Compound & Case & Theory & Remark & Result \\
\hline
bcc Mo bicrystal containing interstitial N at an asymmetric Σ75 boundary, (3 $\bar{4}$ 0)∥(2 $\bar{1}$1 10), misoriented by 52.2° & site no. 76 of 147 in order of increasing energy from a machine-learning potential, 0.67 solutes per nm² & r2SCAN + Landauer transport & this method missed its lab check on pure metals' clean boundaries & ΔRA relative to the clean boundary 0.019 fΩ m²; area-specific resistance 0.963 fΩ m²; R̄ (incident from (3 $\bar{4}$ 0) grain) 53.5 %; R̄ (incident from (2 $\bar{1}$1 10) grain) 52.8 %; Landauer conductance per unit area 0.5517 ×10¹⁵ S/m² \\
W at the (11$\bar{2}$1)[1$\bar{1}$00] symmetric tilt grain boundary in hcp Ru & sitting substitutionally on Ru positions, solute excess counted as 1.19 solute atoms per nm² & PBEsol + Landauer transport & the same calculation in r2SCAN missed its lab check on pure metals' clean boundaries; may not be converged & ΔRA relative to the clean boundary 0.037 fΩ m²; area-specific resistance 0.435 fΩ m²; average reflection probability R 40.4 %; Landauer conductance per unit area 0.9295 ×10¹⁵ S/m² \\
N at the Σ11 (113)[1-10] symmetric tilt grain boundary in fcc Cu & interstitial, 1.18 solute atoms per nm² & LAK + Landauer transport & the same calculation in r2SCAN missed its lab check on pure metals' clean boundaries; may not be converged & ΔRA relative to the clean boundary 0.155 fΩ m²; area-specific resistance 0.222 fΩ m²; average reflection probability R 20.0 %; Landauer conductance per unit area 0.9042 ×10¹⁵ S/m² \\